oxidation of Si(SiH3)(SnH3)(OH)-SiH3 (a cluster analogue of SiGeSn) at its Si-Si linkage by H2O2 in aqueous media, 3 further explicit waters, etchant at 1 mol/L, one-step oxidation by ωB97M-V/SMD//B3LYP-D4 (remark: this method missed its lab check; a lower path may exist; probably too high, as this functional overestimates saddles with a long O-O bond) => gas-phase electronic part of the Gibbs energy barrier at 25 °C 18.0 kJ/mol, continuum solvation part of the Gibbs energy barrier at 25 °C 56.5 kJ/mol, zero-point part of the Gibbs energy barrier at 25 °C 5.4 kJ/mol, thermal enthalpy part of the Gibbs energy barrier at 25 °C -4.0 kJ/mol, entropic (-TΔS) part of the Gibbs energy barrier at 25 °C 64.1 kJ/mol
nitrogen–titanium neutral-atom pair in isolation, lowest electronic state found, spin-unrestricted by scalar-relativistic PBE0 (remark: unlike r2SCAN's) => net number of unpaired spins (0.8 Å apart) 1
amorphous SiO2 bearing 4.1 silicon-bound CH3 groups per square nanometer, C atom (in C2H4O; bonded to 3 H and C) of reacted MeCHO (turned into C3H7O (with CH3 from the slab, on Si)), coverage 0.69 per nm² by r²SCAN on r²SCAN+rVV10 geometries (remark: one small patch, and a learned potential made the glass; other products may be lower) => Bader charge of C (ground state) 0.05 e, Bader charge of C (with the core hole, counting its charge) -1.09 e, adsorbate's gain of Bader electrons with the core hole (which overstates the charge transfer) 0.22
intact O2 molecule in the interstitial space of amorphous In–Ga–Zn oxide (In/Ga/Zn = 3/2/1), at a site beside a void where it rests at charge 0 as a triplet O2 molecule, with O bonded to In at 2.63 Å, and O bonded to no metal, Fermi level at the conduction band minimum, against O2 gas by HISS (remark: a learned potential made the glass; not checked against measurements, and a related check on crystals missed; without dispersion; one site in one model) => formation energy (charge 0) 0.93 eV, formation energy (charge -1) -0.69 eV, formation energy (charge -2) -1.27 eV
splitting of Co(acac)2 adsorbed on Co(0001) into surface-bound Co(CH3C(O)CHC(CH2)O)(acac) and one H adatom, acac: acetylacetonate by harmonic transition-state theory on RPBE//rev-vdW-DF2 (remark: it probably has a faster way to split; the reactant is unbound in this method, so this means little) => log10 of the forward rate constant in s⁻¹ (200 °C) 7.6, log10 of the forward rate constant in s⁻¹ (300 °C) 8.5, log10 of the forward rate constant in s⁻¹ (400 °C) 9.1
gas-phase reaction Ti(N(CH3)2)4 + SiH(NH2)3 → TiH(N(CH3)2)3 + Si(NH2)3(N(CH3)2), second reactant: a molecular model of a hydride on nitride; surface modeled: silicon nitride by transition-state theory with Eckart tunneling on ωB97M-V//ωB97X-D3(BJ) (remark: not checked against measurements) => log10 of the rate constant in cm³ molecule⁻¹ s⁻¹ (100 °C, high-pressure limit) -24.6, log10 of the rate constant in cm³ molecule⁻¹ s⁻¹ (200 °C, high-pressure limit) -22.8, log10 of the rate constant in cm³ molecule⁻¹ s⁻¹ (300 °C, high-pressure limit) -21.6, log10 of the rate constant in cm³ molecule⁻¹ s⁻¹ (400 °C, high-pressure limit) -20.8
gaseous tBu, name: tert-butyl radical by CCSD(T)//ωB97X-D3(BJ) => adiabatic ionization energy 6.80 eV
amorphous In-Ga oxide (In:Ga = 3:1), O atom (bonded to 4 In; 3.44 Å from the defect) at an O vacancy (charge +2; the missing O was bonded to 3 In; nearest metals In at 2.3 Å, In at 2.5 Å, In at 2.6 Å, In at 2.6 Å and Ga at 3.5 Å) by r2SCAN meta-GGA (remark: such values missed their lab check; a learned potential made the glass) => quadrupole coupling C_Q of ¹⁷O 1.96 MHz, field-gradient asymmetry η 0.83